Calculated properties

transition-state theory on rev-vdW-DF2//r2SCAN+rVV10 predicts that the reaction SiH2* → Si* + H2(g) (elimination from an adsorbed fragment; the group's H leaves with one of its own H atoms) bridging neighbouring atoms of two dimers in one row (Ge and Ge) on otherwise H-covered Ge/Si(001)-(2×1) with 1 ML Ge (2.36 nm² supercell) (remark: not checked against measurements) has a log10 of the rate constant in s⁻¹ at 400 °C of 0.3, a log10 of the rate constant in s⁻¹ at 600 °C of 3.4, a log10 of the rate constant in s⁻¹ at 800 °C of 5.3 and a log10 of the rate constant in s⁻¹ at 1000 °C of 6.7.
DFT (r2SCAN) gives a Li substitutional in diamond (carbon) (q = +1, 2 unpaired spins, Li relaxed off-site) a Li displacement from the ideal lattice site of 0.54 Å.
PBE0-D3(BJ)//ωB97X-D3(BJ) gives the gas-phase reaction Si(CH3)3(OCH3) + Si(CH3)(OSiH3)3 → Si(CH3)4 + Si(OCH3)(OSiH3)3 (second reactant: a molecular model of a methyl; surface modeled: a low-k organosilicate) (remark: not checked against measurements) an enthalpy of reaction at 298 K of -2.0 kJ mol⁻¹.
transition-state theory on ωB97M-V//r2SCAN+rVV10 predicts that the reaction O-H* + Hf(NO3)4 → O-Hf(NO3)3* + HNO3 at a full inhibitor layer of acetic acid (bound by AcOH + OH* → C2H3O2* + H2O; 3.4 per nm²), less one molecule per cell, on amorphous SiO2 with 4.1 OH per nm² (1.45 nm² cell, gas at 10 Pa) (remark: not checked against measurements; one patch of a glass that a learned potential made; the slab has a lower form; with estimated vibrations) has a log₁₀ of the net reaction rate per surface site (s⁻¹) at 150 °C, side reactions ignored of 1.4, a log₁₀ of the net reaction rate per surface site (s⁻¹) at 250 °C, side reactions ignored of 2.6 and a log₁₀ of the net reaction rate per surface site (s⁻¹) at 350 °C, side reactions ignored of 1.9.
PBEsol ΔSCF on r2SCAN+rVV10 geometries predicts that a surface Ni atom (bonded to 6 Al and 4 Ni, and to Ta of the adsorbate; 0.1 Å below the adsorbate-free surface's top heavy atom) beside intact adsorbed TaF5 on bare NiAl (110) substrate (at a coverage of 1.08/nm²) (remark: its lab check passed, but had no case like this) has a Ni 2p3/2 binding energy (referenced to the Fermi level, calibrated to one measured line) of 853.30 eV and a ΔBE(Ni 2p3/2) vs. the substrate peak of 0.43 eV.
HSE06 on r2SCAN geometries predicts that an O atom (bonded to 3 In; to 3 In and 1 Zn without the defect; 3.12 Å from the defect) at an O vacancy (charge 0; the missing O was bonded to 2 In and 1 Zn; nearest metals In at 1.3 Å, In at 2.2 Å, Zn at 2.8 Å, Ga at 3.2 Å and In at 3.5 Å) in a-InGaZnO (In:Ga:Zn = 3:1:1) (remark: such values missed their lab check; a learned potential made the glass; includes a lasting rearrangement of the glass) has a ¹⁷O quadrupole coupling constant (C_Q) of 4.20 MHz.
ωB97M-V//r2SCAN+rVV10 predicts that EtSH adsorbed on hydroxylated monoclinic ZrO2(-111), with 4.5 bridging OH per nm² (coverage 0.75 per nm², reacted: split into C2H5S (on Zr) and H (on O), 1 S-H bond opened) (remark: not checked against measurements; other products may be lower) has an adsorption energy with surface reaction, referenced to the gas-phase molecule (exothermic negative) of -1.32 eV.
harmonic transition-state theory on RPBE//rev-vdW-DF2 predicts that the reaction MoF5* + AlH3* → AlH3F* + MoF4* on Mo(110) (remark: a reactant or product has no intact minimum; further bonds break past the saddle) has a log10 k_fwd (s⁻¹ per site, unit coverages) at 200 °C of 1.7, a log10 k_fwd (s⁻¹ per site, unit coverages) at 300 °C of 3.7 and a log10 k_fwd (s⁻¹ per site, unit coverages) at 400 °C of 5.0.
DFT (PBEsol) predicts that W replacing B in c-boron phosphide (+1 charge state with 2 unpaired e⁻) (remark: from a small supercell, whose images affect the defect strongly) has an onsite force constant Φii of the tungsten atom along any direction of 25.9 eV/Å².
harmonic transition-state theory on rev-vdW-DF2 predicts that the reaction O2* → 2 O* on Ru(10-15) precovered with 8.9 O per nm² (1.35 nm² cell) (remark: this method missed its lab check on clean surfaces' barriers; the layer rearranges into a higher form than its reference, and a lower one may exist; the search may have missed a lower arrangement of the layer; any barrier to entering the layer is left out) has a log10 of the reactive uptake coefficient at 300 °C, excluding site blocking by the layer of 0.0.
HISS gives an O vacancy near the interface of amorphous HfO2 on amorphous In3GaZn2O8 (1.6 Å into the amorphous In3GaZn2O8 from interface 2, at a site bonded to 1 Hf + 2 In + 1 Zn, Fermi level at the VBM of amorphous In3GaZn2O8, against O2 molecules) (remark: one site in one model; includes a wider rearrangement of the stack; a lower structure may be missing; not checked against measurements) a formation energy (q = +2) of -2.59 eV.
rev-vdW-DF2//r2SCAN+rVV10 gives the reaction HfCp(NMe2)3 → C11H22HfN3* + H* (by C-H scission; HfCp(NMe2)3 = (cyclopentadienyl)tris(dimethylamido)hafnium) at a full inhibitor layer of isopropanol (bound by iPrOH → C3H7O* + ½ H2; 4.0 per nm²), less one molecule per cell, on bare tungsten(110) (surface cell area 1.48 nm²) (remark: not checked against measurements; a structure isn't fully relaxed) a ΔE, separated reactants → adsorbed products of -0.02 eV.